formula; case; theory; remark; result
uncovered Pt(111) surface; reaction Pt(MeCp)Me3 → C9H15Pt* + H* (dissociative adsorption), 1.07 nm² cell; r2SCAN+rVV10; its electronic state is in doubt; "Bader charge on the reacting C atom in the transition state -0.09 e; Bader charge on the reacting H atom in the transition state 0.09 e"
otherwise H-covered C(001)-2×1 (diamond); "reaction NH2* → NH* + H* (decomposition of an adsorbed fragment; the group's H moves to a surface C atom that is bonded to its site) at the two atoms of one dimer (C-NH2 and bare C), 1.01 nm² cell"; r2SCAN+rVV10; -; "Bader charge on the reacting C atom in the transition state -0.14 e; Bader charge on the reacting N atom in the transition state -0.87 e; Bader charge on the reacting H atom in the transition state 0.23 e"